Computed values

MACE-MPA-0 (machine-learned potential) predicts that CaPdAl6 in P4/mmm, No. 123 ((001) biaxial strain, ε = -2.4%) has a lowest optical phonon at the zone centre (negative if imaginary) of 95.22 cm⁻¹.
hybrid DFT (HSE06) predicts that MgHg2Zn2Se5 in Imm2, No. 44 has a lowest optical phonon at the zone centre (negative if imaginary) of 20.57 cm⁻¹.
SOGGA predicts that rock-salt scandium monosulphide in Fm-3m, No. 225 (-0.75% [001] uniaxial strain) has a lowest optical phonon at the zone centre (negative if imaginary) of 331.6 cm⁻¹.
MACE-MPA-0 (machine-learned potential) gives MgTlO6I in P312, No. 149 (under 8 GPa pressure) a lowest optical phonon at the zone centre (negative if imaginary) of 93.89 cm⁻¹.
DFT (PBEsol) predicts that HfPdAgSn in F-43m, No. 216 has a lowest optical phonon at the zone centre (negative if imaginary) of 96.12 cm⁻¹.
DFT (r2SCAN) predicts that GaAl2As3 in P3m1, No. 156 has a lowest optical phonon at the zone centre (negative if imaginary) of 66.51 cm⁻¹, a mean lattice thermal conductivity at 300 K of 46.95 W/(m K), a lattice thermal conductivity across the c axis at 300 K of 51.10 W/(m K), a lattice thermal conductivity along the c axis at 300 K of 38.65 W/(m K) and a mean lattice thermal conductivity at 300 K with a single isotope of each element of 47.58 W/(m K).
HISS gives Y2CuGa in Fm-3m, No. 225 a lowest optical phonon at the zone centre (negative if imaginary) of 82.13 cm⁻¹.
MACE-MPA-0 (machine-learned potential) predicts that ZrAgCuSn in F-43m, No. 216 has a lowest optical phonon at the zone centre (negative if imaginary) of 109.2 cm⁻¹.
DFT (PBEsol) predicts that Mg3ZnS2Te2 in Pmm2, No. 25 has a lowest optical phonon at the zone centre (negative if imaginary) of 38.65 cm⁻¹, a mean electronic relative permittivity of 5.665 and a long-wavelength refractive index (mean over directions) of 2.380.
DFT (r2SCAN) gives CaTe in P63/mmc a lowest optical phonon at the zone centre (negative if imaginary) of 84.78 cm⁻¹.
hybrid DFT (HSE06) gives NbAgCu4 in F-43m (on the lattice of NbRuCu4) a lowest optical phonon at the zone centre (negative if imaginary) of 104.1 cm⁻¹.
PET-MAD-S 1.6 (machine-learned potential) predicts that AgCuIn in I4mm, No. 107 ((100) biaxial strain, ε = -4.5%) has a lowest optical phonon at the zone centre (negative if imaginary) of 104.6 cm⁻¹.
hybrid DFT (HSE06) gives LaPtAl3 in I4mm, No. 107 a lowest optical phonon at the zone centre (negative if imaginary) of 81.72 cm⁻¹.
PET-OMAD-S (machine-learned potential) gives Mo4ZnGeC2 in P-6m2, No. 187 a lowest optical phonon at the zone centre (negative if imaginary) of 74.64 cm⁻¹.
DFT (r2SCAN) predicts that In2GaAlTe4 in C2, No. 5 has a lowest optical phonon at the zone centre (negative if imaginary) of 22.83 cm⁻¹.
DFT (PBEsol) predicts that MgCd3S2Se2 in Fmm2, No. 42 has a lowest optical phonon at the zone centre (negative if imaginary) of 50.82 cm⁻¹.